{"compound": "In2Te5", "space_group": "C2/m", "method": "PBEsol", "average distance from the In site to its 9 nearest neighbors [Å]": 3.437}